Task: estimate the r2SCAN+rVV10 result for Ce-substituted Pca2₁ HfO2, 12.5% of cation sites ((111) film at +2% biaxial strain, one quasi-random Hf28Ce4O64 cell, single domain, axis 1 the long one and 3 along the polarization as counted from fluorite).
Answer: clamped-ion e33 0.60 C/m², internal-strain contribution to the piezoelectric constant e33 -2.14 C/m² and clamped-ion component C33 of the elastic tensor 417 GPa

Task: estimate the r2SCAN+rVV10 result for hexagonal wurtzite Al0.75Sc0.25N having Zn on 18.8% of its cation sites and compensating vacancies on 6.25% of its N sites (stress-free, one quasi-random Al27Sc12Zn9N45 cell, single domain).
Answer: clamped-ion e33 -0.43 C/m², internal-strain contribution to the piezoelectric constant e33 2.62 C/m² and clamped-ion component C33 of the elastic tensor 337 GPa